Computed values

## SrAuIn (Pnma), (100) surface, 3.8 Å film
MACE-MPA-0 (machine-learned potential) results
surface energy: 0.64 J/m2

## Sc5AsSe4 (Immm), (100) surface, 7.6 Å film
PET-OMAD-S (machine-learned potential) results
surface energy: 1.07 J/m2

## (100) V3Co7 surface (No. 12), 6.2 Å film
r2SCAN results
remark: doubtful
surface energy: 2.30 J/m2

## (100) Ti2Ga5 surface (No. 127), 18.1 Å film
PBEsol results
surface energy: 1.74 J/m2

## (110) CoCu3Al surface (No. 107), 3.8 Å film
PBEsol results
surface energy: 1.69 J/m2

## (100) Si2CSn surface (No. 42), 16.5 Å film
LDA results
remark: doubtful: it includes the strain energy of another functional's geometry
surface energy: 1.09 J/m2

## (311) fluorite-type PtSn2 surface, 9.7 Å film
r²SCAN+rVV10 results
surface energy: 0.97 J/m2

## (101) Ti5ZnSb2 surface (No. 140), 11.4 Å film
OFR2 results
remark: doubtful: it includes the strain energy of another functional's geometry
surface energy: 1.65 J/m2

## AgBi2F8 (C2/m), (110) surface, 10.5 Å film
PBEsol results
surface energy: 0.38 J/m2

## (10-11) Y4RuIr2 surface (No. 166), 8.1 Å film
PET-OMAD-S (machine-learned potential) results
surface energy: 1.33 J/m2

## (11-20) Ti4SiC2As surface (No. 187), 7.7 Å film
PBEsol results
surface energy: 2.40 J/m2

## Ag2BiSbSe4 (Imma), (110) surface, 11.4 Å film
HSE06 results
surface energy: 0.15 J/m2